Calculated properties

Crystal	System	Functional	Remark	Result
interstitial H near SiO₂ on Si-strained Si₀.₇₅Ge₀.₂₅(110)	within amorphous SiO₂, 1.3 Å off interface 1, attached to 1 O in charge state q = +1, to 1 Si in charge state q = -1	hybrid DFT (HSE06)	one site in one model; its rebonding leaves an atom further out short of a bond	net spin polarization N↑ − N↓ in charge state -1 0.00 Bohr magnetons; d_min of the H atom (bond to Si, q = -1) 1.506 Å; IAO atomic charge of H for the defect in charge state -1 -0.15 e
C_Hf near the a-HfO₂/a-SiO₂ interface	site in the amorphous SiO₂ film, 0.1 Å off interface 2, CN = 7 (O)	hybrid DFT (HSE06)	one site in one model	net spin polarization N↑ − N↓ in charge state -2 0.00 Bohr magnetons; d_min of the C atom (bond to O, q = -2) 1.244 Å; IAO atomic charge of C for the defect in charge state -2 0.25 e
Sn substituting for Si close to the interface of SiO₂ with the polar 4H-SiC surfaces	1.2 Å into the amorphous SiO2 from interface 2, the C face, (000-1), of 4H-SiC against SiO2, at a site bonded to 1 C + 3 O	hybrid DFT (HSE06)	one site in one model; its depth differs with its charge	net spin polarization N↑ − N↓ in charge state -1 1 Bohr magnetons; d_min of the Sn atom (bond to O, q = -1) 2.013 Å; IAO atomic charge of Sn for the defect in charge state -1 0.95 e; Hirshfeld spin on the main spin-bearing atom, C, q = -1 0.59 Bohr magnetons
regular Si atom (as a self-trapping site) near the interface of SiO2 on Si(001) (model 2)	site in the amorphous SiO₂ film, 2.2 Å off interface 2, CN = 4 (O)	hybrid DFT (HSE06)	one site in one model	net spin polarization N↑ − N↓ in charge state 0 0.00 Bohr magnetons
C on O's site with added H near the interface of amorphous SiO2 on amorphous InGaZnO4	2.5 Å into the amorphous InGaZnO4 from interface 2	hybrid DFT (HSE06)	one site in one model	net spin polarization N↑ − N↓ in charge state +4 1 Bohr magnetons; Hirshfeld spin on the main spin-bearing atom, C, q = +4 0.24 Bohr magnetons